Compound & Functional & Remark & log₁₀ of the desorption rate coefficient in s⁻¹ at 200 °C & log₁₀ of the desorption rate coefficient in s⁻¹ at 300 °C & log₁₀ of the desorption rate coefficient in s⁻¹ at 400 °C \\
\hline
H2O adsorbed on the Mo(111) surface & detailed balance with unit sticking on rev-vdW-DF2 & this method missed its lab check on binding energies & 7.4 & 8.7 & 9.5 \\